ωB97X-D3(BJ) predicts that gaseous HfCl3(StBu)⁻ (doublet, anion of: (tert-butanethiolato)trichlorohafnium) has a Hirshfeld spin population on the tert-butanethiolato ligand of 0.12.